NbCaO3 (space group No. 62), (012)-oriented surface
functional: DFT-PBEsol
E_vac − E_F: 3.04 eV

AuRuSc2 (space group No. 225), (110)-oriented surface
functional: DFT (r2SCAN)
E_vac − E_F: 3.94 eV